Simulation summary

Within r²SCAN, AlAg (space group Pbcm) ((2,2) superlattice) is found to have a mean distance from Al to its 12 nearest neighbours of 2.846 Å.